Compound & Space group & System & Theory & Remark & Result \\
\hline
the reaction ZrI4* + AlI3* → AlI4* + ZrI3* on Al-terminated D023-ZrAl3(110) & - & - & rev-vdW-DF2 & this method missed its lab check; the path's real top is probably higher; only an estimate, as no saddle converged; further bonds break past the saddle; the top lies below the separated reactants or products & energy barrier measured from the isolated adsorbed reactants 0.77 eV \\
magnesium oxide & - & aluminum-vacancy pair (Al$_\text{Mg}$–Va$_\text{Mg}$), charge 0, spin 1/2, about Cs symmetry, nucleus: O with 6 Mg at 2.08 to 2.16 Å, 2.92 Å from the atom with the most spin, mean of 2 alike & r²SCAN on HSE06 geometries & HSE06, which gave the structure, may spread the hole too far; its structure isn't quite that of the measured centre; in a test radical the isotropic part was over 25% off the all-electron value & ¹⁷O hyperfine coupling (A$_{xx}$ + A$_{yy}$ + A$_{zz}$)/3 -3.95 MHz; ¹⁷O anisotropic hfi parameter (A∥ − a)/2 -6.03 MHz \\
HfZrO4 & Pc & C on O's site next to C on O's site, polar orthorhombic phase, Hf and Zr in alternate (001) planes, charge -1, spin 1/2, on the O site with 2 Hf and 2 Zr at a mean 2.19 Å and the O site with 2 Hf and 2 Zr at a mean 2.19 Å, about C1 symmetry, nucleus: C with 1 C at 1.46 Å, 2 Zr at 2.19 to 2.21 Å and 2 Hf at 2.33 to 2.56 Å, part of the defect and with the most spin & DFT-HSE06 & this charge is never the stable one & smallest-magnitude principal component of the carbon-13 HFC tensor -9.48 MHz; ¹³C hyperfine principal value A$_{2}$ (intermediate in magnitude) -9.93 MHz; largest-magnitude principal component of the carbon-13 HFC tensor 99.1 MHz; core polarisation term of the ¹³C isotropic HFCC -41.2 MHz \\
amorphous HfO2 with 6.7 F per nm² & - & reacted F2 (split into 2 × F (on Hf)), coverage 0.84 per nm² & r²SCAN on r²SCAN+rVV10 geometries & one small patch, and a learned potential made the glass; the surface is metastable, as it has a lower form; other products may be lower & adsorption-induced vacuum level shift ΔE$_{vac}$ (relative to the surface without adsorbate) 0.76 eV \\
reaction Rh(CH$_{2}$CHCH$_{2}$)(CO)$_{2}$* → Rh(CO)$_{2}$* + CH$_{2}$CHCH$_{2}$* on Al/Rh-terminated RhAl(110) precovered with 2.0 CH$_{3}$CH(CH$_{2}$)CH$_{3}$ per nm² & - & 1.01 nm² surface supercell & RPBE//rev-vdW-DF2 & the layer rearranges into a higher form than its reference, and a lower one may exist & reaction barrier measured from the adsorbed reactant 0.54 eV; E$_{a}$,app (from the gas-phase reactant) -0.31 eV; E$_{TS}$(covered) − E$_{TS}$(clean), both relative to the gas phase 0.39 eV \\
second transition state in the aqueous cleavage of the Si-O bond of Si(OH)F2-OH by HF with H3O⁺ & - & 3 further explicit waters, etchant at 1 mol/L, its parts already together, associative path; at this point: H transfer & B3LYP-D4/C-PCM & - & absolute value of the imaginary frequency 291 cm⁻¹ \\
amorphous oxide of Ga and Zn in the atomic ratio 1:1 & - & O atom (bonded to 1 Ga and 2 Zn; 3.08 Å from the defect) at an O vacancy (charge 0; the missing O was bonded to 1 Ga and 3 Zn; nearest metals Zn at 1.6 Å, Ga at 1.6 Å, Zn at 1.8 Å, Ga at 3.0 Å and Zn at 3.0 Å) & DFT-r2SCAN & such values missed their lab check; a learned potential made the glass & ¹⁷O C_Q -5.89 MHz; EFG tensor asymmetry 0.77 \\
amorphous oxide of In and Zn in the atomic ratio 5:1 & - & O atom (neighbours Zn at 1.89 Å (which has 4 O), In at 2.07 Å (5 O), In at 2.14 Å (5 O), In at 2.34 Å (4 O); 2.79 Å from the defect) at an O vacancy (charge 0; the missing O was bonded to 3 In; nearest metals In at 1.5 Å, In at 1.9 Å, In at 2.7 Å, In at 2.8 Å and Zn at 2.9 Å) & r²SCAN with a full core hole & such values missed their lab check; a learned potential made the glass & O K-edge NEXAFS onset shift referenced to the same atom without the defect -0.16 eV; shift in the center of gravity of the O K-edge absorption relative to the same atom without the defect 0.01 eV \\
Si-H bond oxidation by H$_{2}$O$_{2}$ with HCl in aqueous solution, SiH$_{2}$(GeH$_{3}$)-H cluster model of SiGe & - & 3 more explicit waters, c(etchant) = 1 mol/L, etchant preassembled, oxidation in one step & ωB97M-V/SMD//B3LYP-D4 & this method missed its lab check & Gibbs free energy of the reactant complex relative to the separated reactants at 25 °C 30.0 kJ/mol; Gibbs energy ΔG of the post-reactive complex relative to the reactants at infinite separation (25 °C) -402.8 kJ/mol \\
a-In–Ga–Zn–O with cation ratio In:Ga:Zn = 3:2:1 & - & O atom (bonded to 2 In and 1 Ga; to 3 In and 1 Ga without the defect; 3.83 Å from the defect) at an O vacancy holding one H (charge -1; as H on metal; the missing O was bonded to 2 In and 2 Ga; nearest metals Ga at 1.6 Å, Ga at 1.7 Å, In at 2.5 Å, In at 2.9 Å and In at 3.5 Å) & LAK on r²SCAN geometries & such values missed their lab check; a learned potential made the glass; metals trap two of the electrons, and in HSE06 such forms are almost never as stable as charge +1; includes a lasting rearrangement of the glass & ¹⁷O C_Q 4.88 MHz \\
gaseous ZrMeCl3 & - & name: trichloro(methyl)zirconium & binary-encounter-Bethe (BEB) theory on G0W0 levels//ωB97X-D3(BJ) & not checked against measurements & 100 eV total electron ionisation (EI) cross-section 16.9 Å²; 200 eV total electron ionisation (EI) cross-section 13.1 Å²; 500 eV total electron ionisation (EI) cross-section 7.54 Å²; 1000 eV total electron ionisation (EI) cross-section 4.53 Å² \\
hexagonal lanthanum oxide & No. 164 & hafnium-vacancy pair (Hf$_\text{La}$–Va$_\text{La}$), charge +1, spin 1/2, about C1 symmetry, nucleus: La with 7 O at 2.28 to 2.80 Å, 4.0 Å from the atom with the most spin & DFT-HSE06 & a lower, rearranged state exists; the isotropic part lacks core polarization & ¹³⁹La isotropic hyperfine coupling constant -3.61 MHz; lanthanum-139 axial hyperfine parameter b (with A∥ = a + 2b) 0.91 MHz \\